Relaxed structures from a DFT study of a Si vacancy near the interface of HfO2/SiO2 on Si(110)

They can include metastable forms and reference structures, such as a clean host or a free molecule. Learned potentials proposed many of the starting structures, and made any amorphous part.

A periodic cell (H4Hf34O130Si121), relaxed in r2SCAN:
289
Lattice="10.8885 0 0 0 11.549 0 -0.6497 0.8591 35.8661" pbc="T T T"
Si 7.784 9.94 0.15
Si 2.561 5.773 0.211
Si 7.901 5.8 0.203
Si 6.655 7.831 0.152
Si 2.625 9.664 0.204
Si 6.666 3.809 0.274
Si 6.418 0.275 0.374
Si 8.053 1.921 0.408
Si 2.509 1.992 0.365
Si 1.112 3.907 0.465
Si 1.191 11.546 0.501
Si 10.392 7.763 1.679
Si 3.995 5.858 2.09
Si 5.329 7.817 2.138
Si 9.206 9.779 2.091
Si 5.334 3.911 2.23
Si 9.184 5.805 2.193
Si 3.912 9.713 2.175
Si 5.177 0.123 2.309
Si 9.398 1.982 2.309
Si 3.869 2.055 2.278
Si 10.643 3.954 2.341
Si 10.714 11.586 2.376
Si 1.074 7.788 3.76
Si 2.528 5.91 3.998
Si 6.601 7.798 4.118
Si 2.502 9.662 4.067
Si 7.965 9.712 4.108
Si 6.624 0.101 4.155
Si 2.484 2.049 4.176
Si 7.989 2.014 4.191
Si 6.629 3.94 4.177
Si 1.161 3.993 4.206
Si 7.95 5.882 4.171
Si 1.198 11.616 4.229
Si 10.72 7.803 5.88
Si 3.851 5.901 6.002
Si 5.234 7.803 6.034
Si 3.864 9.707 6.025
Si 9.336 9.715 6.035
Si 5.226 11.647 6.045
Si 3.88 2.039 6.072
Si 9.354 2.038 6.118
Si 5.226 3.972 6.061
Si 10.7 3.982 6.144
Si 9.337 5.902 6.061
Si 10.697 11.645 6.101
Si 1.178 7.825 7.885
Si 2.538 2.05 8.01
Si 7.957 2.051 8.031
Si 6.593 3.98 7.988
Si 2.541 5.894 7.99
Si 7.96 5.91 7.973
Si 6.57 7.811 7.97
Si 2.547 9.736 7.988
Si 7.947 9.725 7.97
Si 1.193 11.659 7.977
Si 6.587 11.665 7.971
Si 1.178 3.975 8.075
Si 9.377 5.93 9.848
Si -0.169 7.851 9.846
Si 10.661 11.662 9.818
Si 5.276 3.969 9.947
Si 5.219 7.819 9.91
Si 9.314 9.746 9.899
Si 5.237 11.681 9.903
Si 3.863 2.071 9.964
Si 9.36 2.057 9.956
Si 10.693 4.004 10.015
Si 3.874 5.873 9.972
Si 3.871 9.755 9.969
Si 1.086 11.681 11.71
Si 2.345 2.113 11.812
Si 6.817 3.969 11.762
Si 8.062 5.944 11.756
Si 1.195 7.817 11.8
Si 6.667 7.821 11.753
Si 6.634 11.71 11.787
Si 8.073 2.003 11.938
Si 2.511 5.894 11.942
Si 2.484 9.787 11.919
Si 8.004 9.766 11.88
Si 0.997 4.015 12.087
Si 5.34 4.049 13.498
Si 5.127 0.373 13.553
Si 3.806 2.284 13.575
Si -0.111 7.763 13.743
Si 5.357 7.962 13.668
Si 4.058 9.87 13.712
Si -0.159 11.685 13.671
Si 4.036 5.957 13.772
Si 9.254 5.965 13.768
Si 9.451 9.665 13.801
Si 9.188 1.864 14.088
Si 10.411 3.961 14.137
O 1.201 11.851 14.648
H 5.891 0.597 14.782
H 8.253 6.184 14.853
O 6.317 8.328 14.956
O 3.264 2.723 15.11
O 5.603 3.908 15.171
O 0.794 7.807 15.157
O 8.711 9.332 15.248
O 3.466 5.419 15.261
O 3.827 9.682 15.349
O 8.222 1.446 15.391
O 0.202 4.212 15.654
Si 4.078 3.982 15.824
Si 7.244 9.22 15.931
O 6.822 10.779 16.151
Si 1.23 11.538 16.224
O 0.394 10.159 16.373
Si 0.882 8.623 16.546
Si 7.607 0.576 16.641
Si 3.417 9.894 16.878
O 2.679 11.34 16.902
O 0.512 1.165 17.009
Si -0.161 4.497 17.196
O 2.378 8.671 17.171
O 4.03 3.891 17.419
O 9.374 5.385 17.369
O 7.176 8.476 17.352
O 6.544 1.435 17.543
O -0.087 8.033 17.672
O 8.791 11.652 17.651
O 1.031 5.259 17.992
O 10.404 3.166 18.052
O 4.495 9.91 18.089
Si 0.485 1.937 18.405
Si 8.635 5.771 18.733
O 7.043 5.901 18.682
O 1.938 2.34 19.02
Si 6.526 1.832 19.125
O 8.978 7.349 19.182
Hf 6.855 7.96 19.199
Si 10.478 8.025 19.236
O 7.31 3.202 19.366
Hf 3.661 3.741 19.351
Hf 9.133 11.157 19.514
O -0.092 1.02 19.649
Si 1.243 5.556 19.596
O 4.779 7.939 19.7
Si 4.22 9.513 19.661
O 5.018 2.085 19.772
O 2.832 5.586 19.813
O 7.716 9.648 19.893
O 7.277 0.646 19.989
O 0.589 7.004 19.983
O 10.383 9.463 19.979
O 9 5.016 20.121
O 2.729 9.83 20.149
O 0.578 4.396 20.503
O 5.023 4.819 20.526
O 5.229 10.185 20.732
Hf 7 4.586 20.758
Hf 1.617 1.505 21.093
O 3.005 2.993 21.148
O 6.711 6.758 21.056
Hf 4.513 6.684 21.459
Hf 6.913 10.798 21.615
O 9.039 11.322 21.556
O 3.184 12.07 21.812
Hf 4.599 2.149 22.001
Hf 10.109 4.71 21.956
O 0.73 11.238 22.019
O 6.398 3.104 22.102
O 9.553 7.478 22.13
O 3.1 8.004 22.051
Hf 2.497 10.036 22.163
Hf 9.997 9.472 22.261
O 8.084 5.063 22.57
O 7.792 9.246 22.619
O 9.466 2.921 22.719
O 5.672 12.05 22.655
O 3.42 5.616 22.826
O 1.034 2.201 22.858
Hf 7.747 7.158 22.863
O 0.538 5.59 23.034
O 0.955 8.821 22.973
O 5.617 7.448 23.152
Hf 10.158 0.921 23.276
Hf 1.796 7.026 23.493
O 3.778 2.941 23.749
Hf 7.601 2.965 23.79
O 3.793 10.065 23.793
O 8.257 1.03 23.937
O 9.8 10.531 23.925
O 6.006 4.743 24.511
Hf 4.04 4.888 24.566
Hf 4.964 11.734 24.606
Hf 4.896 8.545 24.674
O 6.293 10.185 24.68
O 6.075 1.919 24.847
Hf 1.913 2.36 24.776
O 8.367 6.763 24.811
O 3.349 7.165 24.867
O 0.203 1.206 25.059
O 3.126 0.847 25.295
O 2.114 4.343 25.313
O 0.7 6.875 25.426
Hf 8.286 10.608 25.454
O 7.989 3.572 25.686
O 9.691 9.266 26.048
Hf 7.186 5.497 26.085
O 5.898 7.152 26.061
Hf 9.81 7.391 26.197
O 8.909 12.096 26.523
O 3.945 5.485 26.695
O 4.522 9.297 26.656
O 5.226 11.866 26.66
Hf 6.478 2.372 26.789
Hf 1.788 5.74 26.846
O 1.604 2.152 26.939
O 7.376 9.963 27.143
Hf -0.094 12.15 27.117
O 4.445 2.635 27.249
O 8.592 6.22 27.423
O 1.745 10.93 27.416
Hf 3.253 0.898 27.464
O 6.308 4.296 27.484
Hf 4.5 7.417 27.53
O 2.469 7.596 27.645
O 0.157 4.819 27.668
Hf 5.721 10.316 27.97
O -0.15 7.553 28.093
Hf 1.161 9.123 28.302
Hf 4.445 4.284 28.443
O 6.872 1.496 28.499
O -0.42 1.862 28.531
O 2.492 4.637 28.525
O -0.474 10.487 28.574
Hf 1.04 3.16 28.769
O 5.397 8.599 29.008
Hf 9.786 5.858 29.126
O 4.996 6.149 29.086
O 4.293 11.539 29.065
O 2.639 1.942 29.329
O 8.221 4.849 29.868
O 8.201 11.378 29.868
Si 7.381 1.212 30.003
Si 9.673 10.743 30.005
O 1.833 9.028 30.085
O 0.184 4.48 30.215
O 4.778 3.393 30.295
Hf 4.154 1.262 30.634
O 8.345 2.36 30.577
Hf 5.469 7.334 30.708
O 9.743 6.891 30.848
O 9.445 9.373 30.769
O -0.184 11.664 30.848
O 6.082 1.001 30.936
Si 8.159 3.865 31.141
O 7.287 7.812 31.266
O 4.046 8.442 31.445
Si 8.87 8.075 31.526
Si 2.45 8.572 31.523
O 0.501 2.484 31.74
Si 5.212 4.121 31.725
O 4.897 5.679 31.741
Si 0.042 4.043 31.791
O 6.79 3.93 31.994
O 1.808 7.154 31.976
Si -0.074 1.019 32.164
O 9.375 4.161 32.194
O 3.398 11.847 32.161
O 2.008 9.631 32.642
O 4.348 3.111 32.709
O 1.021 4.847 32.783
O 9.355 1.096 32.858
O 9.059 8.415 33.127
Si 2.375 11.109 33.166
O 0.998 11.953 33.192
Si 1.336 6.36 33.286
O 0.017 6.945 33.996
Si 4.246 2.977 34.34
Si 8.911 1.027 34.405
O 2.441 6.431 34.504
Si 9.561 7.679 34.479
O 2.871 10.921 34.711
O 8.032 11.233 34.681
O 8.149 2.399 34.83
O 2.695 2.933 34.796
O 4.955 1.616 34.86
O 4.973 4.317 34.898
O 8.409 6.606 34.885
H 5.03 8.639 34.887
O -0.625 0.955 35.243
H -0.45 4.644 35.162
O 9.877 8.557 35.845

A periodic cell (H4Hf34O130Si121, charge +1, net moment 1 μB), relaxed in r2SCAN:
289
Lattice="10.8885 0 0 0 11.549 0 -0.6497 0.8591 35.8661" pbc="T T T"
Si 1.161 3.892 0.115
Si 2.605 9.963 0.067
Si 6.78 4.024 0.253
Si 7.987 6.134 0.267
Si 6.639 8.056 0.288
Si 2.641 2.113 0.424
Si 7.908 10.068 0.399
Si 1.192 0.252 0.518
Si 6.528 0.417 0.526
Si 8.117 2.106 0.488
O 0.524 7.887 1.004
Si 5.391 4.117 2.235
Si -0.04 4.216 2.202
Si 5.29 7.981 2.224
Si 3.829 9.826 2.176
Si 3.947 2.232 2.347
Si 9.533 2.229 2.317
Si 4.016 6.021 2.34
Si 9.245 5.968 2.286
Si 5.159 0.234 2.361
Si 10.743 0.216 2.42
Si 10.52 7.928 2.418
Si 9.256 9.925 2.356
Si 6.631 0.261 4.216
Si 2.538 2.219 4.232
Si 8.043 2.185 4.19
Si 6.643 4.084 4.229
Si 1.196 4.151 4.214
Si 2.58 6.043 4.212
Si 7.962 6.01 4.238
Si 1.149 7.934 4.229
Si 6.614 7.949 4.193
Si 2.523 9.846 4.166
Si 1.23 0.251 4.275
Si 7.958 9.876 4.29
Si 5.268 0.265 6.13
Si 5.266 4.091 6.139
Si 9.342 6.027 6.146
Si 5.265 7.938 6.114
Si 3.925 9.866 6.092
Si 10.721 0.247 6.153
Si 3.9 2.183 6.15
Si 9.36 2.175 6.158
Si 10.715 4.111 6.156
Si 3.91 6.021 6.165
Si 10.715 7.94 6.175
Si 9.354 9.87 6.187
Si 1.217 0.237 8.03
Si 6.6 7.936 8.043
Si 6.613 0.253 8.064
Si 2.556 2.175 8.075
Si 7.991 2.172 8.093
Si 1.19 4.091 8.109
Si 6.624 4.089 8.066
Si 2.565 6.002 8.113
Si 7.973 6.023 8.052
Si 1.221 7.947 8.076
Si 2.58 9.868 8.051
Si 7.96 9.86 8.093
Si 9.402 6.035 9.916
Si 10.686 11.766 9.871
Si 5.257 0.247 9.987
Si 3.879 2.179 10.027
Si 9.39 2.159 10.01
Si 5.301 4.064 10.017
Si 5.237 7.922 9.965
Si -0.151 7.96 9.98
Si 3.903 9.866 10.029
Si 9.337 9.858 10.001
Si -0.177 4.108 10.054
Si 3.907 5.966 10.068
Si 6.846 4.052 11.821
Si 8.082 6.028 11.815
Si 6.695 7.909 11.79
Si 1.112 11.767 11.757
Si 2.353 2.204 11.855
Si 1.236 7.903 11.883
Si 6.656 11.806 11.872
Si 8.105 2.089 11.989
Si 2.531 5.972 12.015
Si 2.514 9.88 11.973
Si 8.02 9.858 11.965
Si 1.01 4.103 12.124
Si 5.358 4.126 13.544
Si 5.136 0.469 13.628
Si 3.814 2.372 13.61
Si 5.372 8.029 13.687
Si -0.13 11.737 13.716
Si 4.054 6.033 13.829
Si 9.275 6.026 13.825
Si -0.078 7.811 13.794
Si 4.093 9.949 13.757
Si 9.487 9.715 13.861
Si 9.221 1.92 14.128
Si 10.434 4.017 14.168
O 1.244 11.869 14.676
H 5.85 0.742 14.878
H 8.279 6.251 14.911
O 6.362 8.349 14.957
O 3.265 2.811 15.136
O 5.619 3.969 15.212
O 0.85 7.823 15.184
O 3.499 5.501 15.321
O 8.759 9.351 15.303
O 8.232 1.49 15.403
O 3.848 9.715 15.38
O 0.263 4.245 15.664
Si 4.095 4.049 15.865
Si 7.272 9.24 15.944
O 6.836 10.799 16.11
Si 1.256 11.548 16.252
O 0.428 10.165 16.394
Si 7.609 0.592 16.631
Si 0.922 8.632 16.575
Si 3.443 9.918 16.913
O 2.699 11.361 16.945
O 0.505 1.167 17.012
Si -0.113 4.511 17.207
O 2.413 8.687 17.206
O 9.42 5.395 17.361
O 7.185 8.49 17.355
O 6.524 1.421 17.53
O 4.045 3.924 17.453
O 8.789 11.658 17.637
O -0.063 8.019 17.67
O 1.086 5.258 18.005
O 10.427 3.179 18.051
O 4.533 9.918 18.11
Si 0.482 1.934 18.412
O 7.058 5.878 18.643
Si 8.649 5.753 18.716
O 1.942 2.311 19.023
Si 6.513 1.799 19.115
O 8.987 7.329 19.173
Hf 6.855 7.928 19.185
Si 10.484 8.005 19.23
O 7.314 3.161 19.348
Hf 3.653 3.71 19.369
Hf 9.126 11.139 19.495
O -0.104 1.011 19.646
Si 1.268 5.557 19.613
O 4.775 7.889 19.666
Si 4.227 9.465 19.66
O 5.006 2.05 19.762
O 2.854 5.583 19.863
O 7.721 9.62 19.874
O 7.261 0.605 19.971
O 0.605 7.001 19.986
O 10.385 9.447 19.96
O 9.004 4.983 20.099
O 2.732 9.787 20.132
O 0.591 4.383 20.488
O 5.031 4.764 20.52
Hf 7.008 4.541 20.737
O 5.231 10.102 20.754
O 6.707 6.71 21.021
Hf 1.625 1.451 21.081
O 3.004 2.948 21.16
Hf 4.495 6.624 21.423
O 9.041 11.289 21.535
Hf 6.92 10.744 21.596
O 3.191 12.017 21.798
Hf 10.109 4.661 21.934
Hf 4.602 2.093 21.994
O 3.095 7.949 22.025
O 0.736 11.186 21.989
O 6.406 3.043 22.064
O 9.56 7.418 22.084
Hf 2.502 9.982 22.146
Hf 10.006 9.41 22.211
O 8.086 5.011 22.551
O 7.808 9.189 22.578
O 5.676 11.99 22.625
O 9.464 2.856 22.677
O 1.028 2.142 22.843
O 3.409 5.561 22.814
Hf 7.745 7.118 22.814
O 0.953 8.769 22.946
O 0.532 5.535 23.018
O 5.614 7.391 23.117
Hf 10.155 0.856 23.229
Hf 1.793 6.972 23.462
O 3.756 2.871 23.742
Hf 7.605 2.898 23.741
O 3.804 9.998 23.766
O 8.262 0.965 23.928
O 9.791 10.46 23.873
O 5.981 4.688 24.45
Hf 4.014 4.813 24.546
Hf 4.889 8.471 24.638
O 6.31 10.1 24.618
Hf 5.008 11.651 24.574
O 6.052 1.875 24.768
Hf 1.926 2.256 24.75
O 8.355 6.766 24.767
O 3.33 7.116 24.853
O 0.216 1.068 25.013
O 3.157 0.716 25.266
O 2.084 4.243 25.307
O 0.691 6.8 25.383
Hf 8.309 10.52 25.388
O 7.969 3.515 25.641
Hf 7.173 5.449 25.998
O 5.87 7.064 26.019
O 9.799 9.253 26.012
Hf 9.817 7.37 26.134
O 8.891 11.974 26.522
O 4.552 9.223 26.642
O 5.349 11.791 26.642
Hf 6.438 2.351 26.709
O 3.882 5.423 26.669
Hf 1.75 5.673 26.818
O 1.604 1.975 26.871
O 7.407 9.707 27.017
O 4.387 2.552 27.138
Hf -0.074 11.958 27.05
O 8.598 6.142 27.341
Hf 3.281 0.737 27.395
O 6.216 4.289 27.366
Hf 4.494 7.328 27.499
O 1.773 10.762 27.496
O 0.137 4.629 27.563
O 2.481 7.54 27.683
Hf 5.821 10.171 27.929
O -0.081 7.373 28.004
Hf 4.39 4.16 28.384
Hf 1.153 8.954 28.425
O -0.385 1.64 28.501
O 6.742 1.771 28.547
O 2.449 4.535 28.484
O -0.513 10.333 28.492
Hf 1.036 2.994 28.646
Hf 9.771 5.639 28.968
O 5.42 8.482 29
O 4.339 11.407 28.995
O 4.927 6.025 29.053
O 2.656 1.81 29.219
O 7.93 11.29 29.448
O 8.248 4.594 29.718
Si 9.346 10.537 29.729
Si 7.271 1.157 29.922
O 0.171 4.249 30.125
O 8.842 9.093 30.155
O 4.673 3.265 30.277
O 1.591 8.662 30.31
Hf 4.122 1.133 30.525
O 8.356 2.129 30.596
O 9.74 6.761 30.623
Hf 5.368 7.161 30.674
O 6.042 0.877 30.923
O 10.193 11.301 30.872
Si 8.148 3.681 31.037
Si 8.74 7.879 31.194
O 7.209 7.388 31.296
O 3.935 8.235 31.448
O 0.338 2.151 31.578
Si -0.011 3.739 31.663
Si 5.177 3.995 31.677
O 4.8 5.534 31.721
Si 2.361 8.299 31.714
O 6.769 3.833 31.849
O 3.187 11.758 31.975
O 9.349 3.983 32.099
Si -0.351 12.305 32.066
O 1.876 6.938 32.482
O 0.999 4.474 32.688
O 9.15 8.542 32.654
O 4.425 3.031 32.772
O 2.065 9.45 32.815
O 9.191 1.015 32.921
Si 2.254 11.038 33.05
O 0.743 11.61 33.034
Si 1.006 5.935 33.386
O -0.516 6.462 33.478
Si 9.654 7.802 33.983
Si 4.4 3.021 34.395
Si 8.964 1.154 34.499
O 2.821 11.19 34.582
O 8.094 2.464 34.886
O 2.863 2.974 34.889
O 5.115 4.407 34.889
O 5.127 1.685 34.963
O 1.389 5.811 34.99
O 8.479 7.359 34.985
H 5.09 8.917 34.961
O 8.326 11.293 35.033
O -0.466 1.386 35.135
H -0.636 4.296 35.148
Si 0.374 9.086 35.395

A periodic cell (H4Hf34O130Si121, charge +1, net moment 1 μB), relaxed in r2SCAN:
289
Lattice="10.8885 0 0 0 11.549 0 -0.6497 0.8591 35.8661" pbc="T T T"
Si 8.046 6.015 0.219
Si 6.702 7.983 0.156
Si 6.71 4.008 0.264
Si 7.851 10.062 0.296
Si 2.734 10.298 0.277
Si 8.047 2.08 0.439
Si 2.569 2.194 0.44
Si 1.088 0.34 0.515
Si 6.454 0.404 0.482
Si 0.942 3.88 0.461
Si 3.694 6.093 1.913
Si 5.253 7.916 2.071
Si 5.229 4.205 2.153
Si 3.889 2.257 2.345
Si 9.243 5.992 2.267
Si 10.526 7.961 2.341
Si 3.909 9.855 2.251
Si 9.215 9.903 2.252
Si 10.662 0.21 2.426
Si 5.168 0.301 2.385
Si 9.34 2.143 2.371
Si 10.623 4.08 2.422
Si 2.505 6.05 4.045
Si 6.522 7.925 4.106
Si 2.483 2.218 4.232
Si 7.883 2.192 4.21
Si 6.526 4.145 4.154
Si 7.916 6.033 4.2
Si 1.101 7.948 4.163
Si 2.493 9.846 4.17
Si 7.896 9.85 4.201
Si 1.184 0.246 4.255
Si 6.574 0.243 4.257
Si 1.139 4.142 4.272
Si 3.828 6.028 6.045
Si 5.199 0.248 6.147
Si 10.642 0.245 6.114
Si 3.855 2.184 6.138
Si 9.285 2.191 6.134
Si 5.202 4.113 6.098
Si 9.288 6.036 6.119
Si 5.203 7.931 6.061
Si 10.669 7.945 6.129
Si 3.861 9.857 6.106
Si 9.283 9.855 6.121
Si 10.657 4.119 6.19
Si 1.147 0.237 7.998
Si 6.568 4.097 8.026
Si 2.51 6.007 8.038
Si 7.925 6.026 8.03
Si 1.158 7.944 8.047
Si 6.542 7.931 7.999
Si 2.511 9.865 8.048
Si 7.908 9.851 8.05
Si 6.565 0.248 8.058
Si 2.499 2.172 8.057
Si 7.935 2.175 8.079
Si 1.139 4.094 8.12
Si 9.35 6.033 9.901
Si 5.188 7.923 9.933
Si 10.631 11.765 9.852
Si 5.21 0.243 9.979
Si 3.83 2.175 10.007
Si 9.339 2.161 9.998
Si 5.251 4.065 9.982
Si 3.856 5.968 10.009
Si 10.686 7.954 9.96
Si 3.85 9.865 10.017
Si 9.285 9.852 9.967
Si 10.665 4.109 10.059
Si 1.067 11.762 11.736
Si 2.31 2.201 11.84
Si 6.797 4.05 11.793
Si 8.034 6.026 11.803
Si 6.646 7.906 11.768
Si 1.191 7.9 11.864
Si 7.977 9.853 11.941
Si 6.612 11.802 11.862
Si 8.058 2.088 11.979
Si 2.493 5.973 11.976
Si 2.471 9.876 11.965
Si 0.972 4.103 12.119
Si 5.311 4.122 13.518
Si 5.099 0.465 13.622
Si 3.772 2.365 13.596
Si 5.336 8.028 13.678
Si -0.166 11.734 13.701
Si 4.016 6.032 13.802
Si 9.235 6.023 13.812
Si -0.115 7.806 13.783
Si 9.45 9.711 13.842
Si 4.054 9.946 13.752
Si 9.186 1.917 14.118
Si 10.4 4.016 14.163
O 1.208 11.872 14.66
H 5.817 0.732 14.871
H 8.241 6.248 14.899
O 6.327 8.349 14.948
O 3.228 2.807 15.123
O 5.581 3.97 15.184
O 0.816 7.822 15.172
O 3.457 5.496 15.292
O 8.723 9.347 15.284
O 8.213 1.48 15.401
O 3.826 9.71 15.377
O 0.233 4.244 15.655
Si 4.059 4.05 15.847
Si 7.242 9.235 15.94
O 6.812 10.797 16.11
Si 1.232 11.549 16.237
O 0.405 10.165 16.376
Si 7.6 0.581 16.635
Si 0.897 8.633 16.564
Si 3.42 9.917 16.91
O 2.676 11.361 16.928
O 0.49 1.169 17.005
Si -0.128 4.511 17.203
O 2.388 8.687 17.197
O 4.023 3.929 17.434
O 9.404 5.394 17.36
O 7.165 8.489 17.354
O 6.529 1.42 17.538
O 8.781 11.637 17.634
O -0.082 8.025 17.667
O 10.424 3.179 18.05
O 1.071 5.264 17.993
O 4.51 9.923 18.106
Si 0.482 1.935 18.407
Si 8.649 5.755 18.722
O 7.057 5.881 18.658
O 1.945 2.311 19.012
Si 6.528 1.801 19.123
O 8.988 7.33 19.178
Hf 6.861 7.932 19.195
Si 10.486 8.007 19.232
O 7.327 3.164 19.355
Hf 3.663 3.718 19.362
Hf 9.134 11.134 19.497
O -0.1 1.008 19.641
Si 1.268 5.556 19.601
O 4.785 7.901 19.673
Si 4.235 9.478 19.666
O 5.02 2.056 19.762
O 2.854 5.579 19.841
O 7.73 9.617 19.89
O 7.277 0.609 19.98
O 0.61 7.002 19.978
O 10.394 9.446 19.966
O 9.011 4.987 20.102
O 2.742 9.796 20.147
O 0.594 4.387 20.484
O 5.04 4.777 20.515
Hf 7.016 4.546 20.743
O 5.248 10.119 20.75
O 6.72 6.724 21.038
Hf 1.638 1.446 21.072
O 3.013 2.948 21.144
Hf 4.519 6.637 21.437
O 9.058 11.282 21.538
Hf 6.938 10.75 21.614
O 3.204 12.021 21.812
Hf 10.12 4.665 21.938
Hf 4.613 2.099 21.986
O 3.116 7.955 22.035
O 0.749 11.189 21.991
O 6.414 3.053 22.075
O 9.569 7.425 22.103
Hf 10.021 9.418 22.232
Hf 2.513 9.984 22.161
O 8.095 5.018 22.546
O 7.829 9.202 22.621
O 5.686 12 22.632
O 9.472 2.871 22.694
O 1.041 2.157 22.82
O 3.436 5.563 22.808
Hf 7.762 7.11 22.842
O 0.549 5.535 23.021
O 0.971 8.766 22.953
O 5.633 7.388 23.147
Hf 10.169 0.871 23.229
Hf 1.814 6.966 23.47
O 3.792 2.89 23.729
Hf 7.61 2.896 23.759
O 3.805 9.987 23.793
O 8.258 0.956 23.887
O 9.839 10.482 23.894
O 6.025 4.665 24.482
Hf 4.058 4.836 24.549
O 6.307 10.102 24.636
Hf 4.992 11.655 24.57
Hf 1.945 2.294 24.73
Hf 4.91 8.469 24.675
O 6.082 1.853 24.816
O 8.386 6.687 24.782
O 3.364 7.083 24.86
O 0.22 1.138 25.009
O 3.155 0.759 25.243
O 2.147 4.273 25.304
O 0.74 6.816 25.389
Hf 8.306 10.519 25.377
O 8.007 3.487 25.66
Hf 7.205 5.411 26.045
O 5.922 7.062 26.043
O 9.728 9.183 25.986
Hf 9.842 7.312 26.148
O 8.907 12 26.473
O 5.265 11.765 26.633
Hf 6.49 2.297 26.75
O 3.972 5.417 26.695
O 4.58 9.207 26.679
Hf 1.826 5.701 26.824
O 1.647 2.026 26.858
Hf -0.08 12.017 27.034
O 7.414 9.832 27.061
O 4.453 2.543 27.213
Hf 3.295 0.771 27.4
O 6.311 4.217 27.447
O 8.622 6.123 27.381
O 1.765 10.811 27.384
Hf 4.572 7.33 27.545
O 0.195 4.688 27.56
O 2.541 7.538 27.665
O -0.06 7.401 28.019
Hf 5.814 10.223 27.965
Hf 1.193 9.02 28.289
Hf 4.454 4.179 28.424
O 6.813 1.44 28.487
O -0.378 1.711 28.463
O 2.508 4.56 28.5
O -0.497 10.361 28.473
Hf 1.083 3.028 28.616
Hf 9.823 5.66 29.015
O 5.547 8.486 29.009
O 4.3 11.411 29.033
O 5.048 6.033 29.09
O 2.668 1.833 29.253
O 8.045 11.183 29.708
O 8.281 4.641 29.798
Si 9.53 10.548 29.84
Si 7.323 1.07 29.963
O 0.183 4.215 30.095
O 1.832 8.983 30.104
O 4.762 3.266 30.3
O 8.364 2.143 30.546
O 9.281 9.127 30.484
Hf 4.114 1.13 30.578
O 9.832 6.699 30.713
Hf 5.56 7.195 30.699
O -0.429 11.426 30.82
O 6.044 0.872 30.929
Si 8.225 3.67 31.079
O 7.377 7.546 31.403
Si 8.969 7.864 31.415
O 4.083 8.273 31.378
Si 2.491 8.407 31.478
O 0.499 2.163 31.663
Si 0.123 3.737 31.652
Si 5.269 3.997 31.703
O 4.973 5.557 31.736
O 1.819 6.968 31.82
O 6.854 3.776 31.931
Si -0.221 0.781 32.109
O 9.474 3.926 32.116
O 3.245 11.769 32.114
O 1.32 4.461 32.477
O 2.141 9.399 32.709
O 4.415 3.07 32.77
O 9.25 1.025 32.862
O 9.466 8.299 32.943
Si 1.345 5.994 33
Si 2.271 10.951 33.093
O 0.794 11.593 33.131
O -0.206 6.142 33.454
Si 9.942 7.372 34.181
Si 8.915 1.176 34.422
Si 4.303 3.067 34.388
O 2.219 6.312 34.36
O 2.755 10.932 34.695
O 8.055 2.494 34.83
H 5.163 8.818 34.823
O 2.752 3.088 34.879
O 5.064 4.42 34.879
O 8.215 11.342 34.917
O 4.941 1.692 34.986
O 8.618 6.903 34.979
O -0.534 1.398 35.115
H 10.192 4.369 35.277
O 0.238 7.849 35.274
Si 1.409 6.714 35.752
